Compound; Space group; Case; Method; Remark; Surface formation energy [J/m^2]; experiment
CaB2; P6/mmm; (11-21) face, same orientation, cut at a different position; PBE; -; 1.00; -
PdPtSi; Pnma; (100) surface; r²SCAN; -; 1.55; -
rock-salt ZrC; Fm-3m; (100) surface; PBE; -; 1.59; ZrC (Fm-3m): mean surface energy = 0.9 J/m²
PbOF; C2/c; (100) face; optB86b-vdW; -; 0.36; -
FeB-type LaCu; -; (001) face; r²SCAN; -; 1.03; -
BaLu2Rh6; P-3m1; (0001) face, same orientation, cut at a different position; PBE; -; 0.58; -
KThPt2; Pmmn; (001) face; r²SCAN+rVV10; -; 0.23; -
antiperovskite La3InN; -; (211) face; PBE; -; 0.93; -
SrAgAs; P6_3/mmc; (10-11) face; r²SCAN+rVV10; -; 0.97; -
LaSBr; P2_1/c; (11-1) face; r²SCAN+D4; -; 0.46; -
Ce7N8Te2; C2/m; (20-1) face; r²SCAN+rVV10; -; 0.87; -
ThN2H2; Pa-3; (100) surface; r²SCAN+rVV10; perhaps lowered by a distortion; 1.01; -